Na5PaS5 (C2/m) / r²SCAN / rms displacement along one axis at 298 K (Na): 0.140 Å / rms displacement along one axis at 298 K (Pa): 0.085 Å / rms displacement along one axis at 298 K (S): 0.110 Å
monoclinic Zn2Al2S5 (P21, No. 4) / r²SCAN / rms displacement along one axis at 298 K (Zn): 0.108 Å / rms displacement along one axis at 298 K (Al): 0.093 Å / rms displacement along one axis at 298 K (S): 0.096 Å
rhombohedral Mg2FeAsO6 (R3, No. 146) / r2SCAN+U / rms displacement along one axis at 298 K (Mg): 0.068 Å / rms displacement along one axis at 298 K (Fe): 0.062 Å / rms displacement along one axis at 298 K (As): 0.051 Å / rms displacement along one axis at 298 K (O): 0.067 Å
tetragonal MgBeTe2 (I-42d, No. 122) / r2SCAN+rVV10 / rms displacement along one axis at 298 K (Mg): 0.122 Å / rms displacement along one axis at 298 K (Be): 0.115 Å / rms displacement along one axis at 298 K (Te): 0.103 Å